First-principles data

Formula; Symmetry; Method; Result
MgNiBN; P4/nmm; r2SCAN; "N_3d(E_F) of Ni in states/(eV·Ni atom) 0.23; N_2p(E_F) of B in states/(eV·B atom) 0.072; N_2p(E_F) of N in states/(eV·N atom) 0.081"
EuRh2Si2; I4/mmm; r2SCAN; "N_5d(E_F) of Eu in states/(eV·Eu atom) 0.43; N_4f(E_F) of Eu in states/(eV·Eu atom) 1.11; N_4d(E_F) of Rh in states/(eV·Rh atom) 0.26; N_3p(E_F) of Si in states/(eV·Si atom) 0.20"
NbFeB4; Pbam; r2SCAN; "N_4d(E_F) of Nb in states/(eV·Nb atom) 0.63; N_3d(E_F) of Fe in states/(eV·Fe atom) 1.05; N_2p(E_F) of B in states/(eV·B atom) 0.11"
PrDyYb2S6; P2_1/m; r2SCAN+rVV10; "N_5d(E_F) of Pr in states/(eV·Pr atom) 0.030; N_5d(E_F) of Dy in states/(eV·Dy atom) 0.024; N_5d(E_F) of Yb in states/(eV·Yb atom) 0.028; N_4f(E_F) of Yb in states/(eV·Yb atom) 1.72; N_3p(E_F) of S in states/(eV·S atom) 0.21"
ZrPd4Zn5; P4/mmm; r2SCAN; "N_4d(E_F) of Zr in states/(eV·Zr atom) 1.25; N_4d(E_F) of Pd in states/(eV·Pd atom) 0.19; N_3d(E_F) of Zn in states/(eV·Zn atom) 0.010"
HfCuGe; I4/mmm; r2SCAN; "N_5d(E_F) of Hf in states/(eV·Hf atom) 0.44; N_3d(E_F) of Cu in states/(eV·Cu atom) 0.082; N_4s(E_F) of Ge in states/(eV·Ge atom) 0.011; N_4p(E_F) of Ge in states/(eV·Ge atom) 0.11"
Ba2Zn3In4Ge; P-4m2; r2SCAN; "N_5d(E_F) of Ba in states/(eV·Ba atom) 0.40; N_3d(E_F) of Zn in states/(eV·Zn atom) 0.007; N_5s(E_F) of In in states/(eV·In atom) 0.044; N_5p(E_F) of In in states/(eV·In atom) 0.40; N_4s(E_F) of Ge in states/(eV·Ge atom) 0.064; N_4p(E_F) of Ge in states/(eV·Ge atom) 0.21"
ordered CaAu2Ga0.5Al1.5; P-4m2; r2SCAN; "N_3d(E_F) of Ca in states/(eV·Ca atom) 0.42; N_5d(E_F) of Au in states/(eV·Au atom) 0.089; N_4s(E_F) of Ga in states/(eV·Ga atom) 0.037; N_4p(E_F) of Ga in states/(eV·Ga atom) 0.45; N_3p(E_F) of Al in states/(eV·Al atom) 0.50"
Ga2Al2Sn; P4/mbm; r2SCAN; "N_4s(E_F) of Ga in states/(eV·Ga atom) 0.11; N_4p(E_F) of Ga in states/(eV·Ga atom) 0.25; N_3p(E_F) of Al in states/(eV·Al atom) 0.25; N_5s(E_F) of Sn in states/(eV·Sn atom) 0.077; N_5p(E_F) of Sn in states/(eV·Sn atom) 0.39"
ScAg3; Pm-3n; r2SCAN; "N_3d(E_F) of Sc in states/(eV·Sc atom) 0.070; N_4d(E_F) of Ag in states/(eV·Ag atom) 0.007"
Ce2Re3Si5; P4/mnc; r2SCAN; "N_5d(E_F) of Ce in states/(eV·Ce atom) 0.34; N_4f(E_F) of Ce in states/(eV·Ce atom) 1.81; N_5d(E_F) of Re in states/(eV·Re atom) 0.64; N_3p(E_F) of Si in states/(eV·Si atom) 0.12"
YMg3Pd; P2_1/m; r2SCAN; "N_4d(E_F) of Y in states/(eV·Y atom) 0.88; N_4d(E_F) of Pd in states/(eV·Pd atom) 0.098"